{"compound": "Zn5HgS4Se2", "space_group": "Cm", "system": "+1.5% isotropic strain within the (001) plane", "method": "SCAN", "theoretical Eg^dir [eV]": 1.251}
{"compound": "MgCdS2", "space_group": "R-3m", "method": "r²SCAN+D3(BJ)", "formation enthalpy [eV atom⁻¹]": -1.25}